{"compound": "O2V", "system": "(100)-oriented film, around 11 Å in thickness", "method": "PW91", "E_vac − EF [eV]": 5.87}
{"compound": "MoSeTe3W", "space_group": "C2/m, #12", "system": "two-dimensional (2D) nanosheet, 1 monolayer", "method": "HSE06@PBE", "calculated electronic band gap [eV]": 1.70}